Simulation summary

DFT (r2SCAN) gives the C₄GeSi₃Sn₂ (112̄0) surface [#156] (5.2 Å thin film) (remark: doubtful: it includes the strain energy of another functional's geometry) a specific surface energy of 1.32 J m⁻². DFT (r2SCAN) gives the AsNbP (100) surface [#12] (15.8 Å thin film) a WF of 3.74 eV. DFT (PBEsol) predicts that the ordered Mg₀.₇₅Zn₀.₂₅O (010) surface [#12] (6.0 Å thin film) has an ionization energy of 4.82 eV. DFT (PBE) gives the (001) face of ZnWO₄ (zinc tungstate) [#13] (10.0 Å thin film) a specific surface energy of 0.80 J m⁻². WC predicts that HgPPt₅ [#123] has a DOS near E_F (about ±0.4 eV) of 0.472 states/eV per atom. DFT (PBEsol) gives a neutral magnesium-on-tin antisite (Mg_Sn) in LiMgPtSn [#216] (32-atom simulation cell, with respect to the elemental phases) an E_form of 0.24 eV. PBEsol+D3 predicts that the GeN₄Si₂ (001) surface [#11] (13.6 Å thin film) has an electron affinity (EA) of 4.06 eV. DFT (PBEsol) gives the neutral nitrogen self-interstitial (Nᵢ) in ordered Sc₀.₅In₀.₅N [#6] (24-atom simulation cell, with respect to the elemental phases) (remark: doubtful: it relaxed to a cell whose proportions differ from the given one's by over 8%) an E_form of 3.13 eV. DFT (PBE) predicts that the ScSi₂V (100) surface [#31] (3.6 Å thin film) has a specific surface energy of 1.68 J m⁻². SevenNet-l3i5 (machine-learned potential) predicts that BrCrLiP [#156] has a B_0 of 42 GPa. HSE06@PBE gives the beta-NaFeO2-type magnesium silicon nitride (100) surface (13.2 Å thin film) a calculated band gap E_g of 3.56 eV. As measured, bulk MgSiN2 (Pna21) has a band gap of 5.6 eV (X-ray emission and absorption). DFT (r2SCAN) gives Ir₂NiSi₆ [#139] (remark: doubtful: it includes the strain energy of another functional's geometry) an enthalpy of formation of -0.49 eV atom⁻¹. MACE-MPA-0+D3(BJ) (machine-learned potential) gives a sheet of monoclinic InSe [C2/m] (4 layers) a cleavage energy E_cl of 0.51 J m⁻². DFT (PBEsol) predicts that Ta2NbAlCN3 [Pmm2] (remark: doubtful: it includes the strain energy of another functional's geometry) has an alloy formation enthalpy from the Pmm2 parent compounds Nb₃AlCN₃ and Ta₃AlCN₃ of -17.64 meV per atom. DFT (LDA) predicts that a sheet of SrHfTe6 [Amm2] (2 layers) has a DOS near E_F (about ±0.2 eV) of 0.362 states/eV per atom. rVV10 predicts that a neutral Te-on-Sb antisite (site 2 of 2) in hexagonal GeSb4Te7 [P-3m1] (36-atom cell, from the pure elements) has an E_form of 0.98 eV. PET-MAD-S 1.6 (machine-learned potential) predicts that the (110) face of MgWO₄ (magnesium tungsten oxide) [#141] (4.8 Å thin film) has a specific surface energy of 0.64 J m⁻². MACE-MPA-0 (machine-learned potential) predicts that the (100) surface of SrYCoO4 [I4mm] (3.7 Å film) has a specific surface energy of 0.80 J m⁻². PBE0@PBE gives the (010) face of LaYO₃ (lanthanum yttrium oxide) [#11] (5.6 Å thin film) an ionization energy of 5.39 eV. vdW-DF-cx gives GeHfO₈TiZr [#16] (remark: doubtful: it includes the strain energy of another functional's geometry) an alloy formation enthalpy from the P422 parent compounds HfZrTi₂O₈ and HfZrGe₂O₈ of -17.25 meV per atom. DFT (PBEsol) predicts that a neutral As-on-Tl antisite (next to 1 As and 3 P) in Tl3Al3P3SbAs2 [P31m] (36-atom cell) has an average outward displacement of the defect's nearest neighbors of -0.064 angstrom and a max. displacement of host atoms of 0.123 angstrom. DFT (PBE) predicts that a neutral zirconium-site vacancy (V_Zr) in O₆SnSr₂Zr [#87] (40 atoms/cell) has an average outward displacement of the defect's nearest neighbors of 0.122 angstrom and a max. displacement of host atoms of 0.173 angstrom. DFT (r2SCAN) predicts that C₈HfNb₂Ta₄Ti [#2] has a volumetric mass density of 11.41 g cm⁻³, an avg. NN distance r_NN of 2.220 angstrom, a lattice constant a of 5.485 angstrom, a lattice parameter b of 6.328 angstrom, a unit cell dimension c of 6.329 angstrom and a Ti–neighbour distance averaged over the 6 closest atoms of 2.229 angstrom. PET-OMat-S (machine-learned potential) gives tetragonal lanthanum dicarbide an enthalpy of formation of -0.25 eV atom⁻¹. In the lab, it shows a formation enthalpy of -17 kcal/mol (298 K). DFT (PBE) gives the Au₂Ba (112̄0) surface [#191] (12.0 Å thin film) (remark: doubtful: it includes the strain energy of another functional's geometry) a specific surface energy of 0.58 J m⁻². PBE+D3(BJ) gives a neutral Se vacancy (site 4 of 4) in Sn3S2Se4 [P3m1] (36-atom cell, from the pure elements) (remark: doubtful) an E_form of 1.31 eV. MACE-MPA-0+D3(BJ) (machine-learned potential) predicts that a neutral oxygen-site vacancy (V_O) (site 4 of 4) in ordered Hf₀.₅Ti₀.₅O₂ [#4] (24-atom simulation cell, with respect to the elemental phases) has an E_form of 5.17 eV. hybrid DFT (HSE06) predicts that Li₂NbO₆Ta [#146] has a calculated widest band gap in the vicinity of the Fermi level of 5.048 eV and a calculated energy gap between occupied and unoccupied states of 5.048 eV. DFT (PBE) gives the delta-Ni₃Ta (100) surface (8.5 Å thin film) a WF of 4.80 eV. DFT (LDA) gives a neutral hafnium-on-silicon antisite (Hf_Si) (site 2 of 2) in HfO₈Si₂Zr [#119] (36-atom simulation cell, with respect to the elemental phases) an E_form of 1.53 eV. DFT (LDA) gives a two-dimensional structure of S₂SeTe₅Ti₄ an avg. NN distance r_NN of 2.533 angstrom, a geometric thickness (center to center of the outermost atoms) of 3.701 angstrom, a lattice parameter b of 12.10 angstrom, a Se–neighbour distance averaged over the 3 closest atoms of 2.492 angstrom and a Te–neighbour distance averaged over the 3 closest atoms of 2.734 angstrom. DFT (r2SCAN) gives Na₂Zn [#140] a DOS near E_F (about ±0.2 eV) of 0.407 states/eV per atom.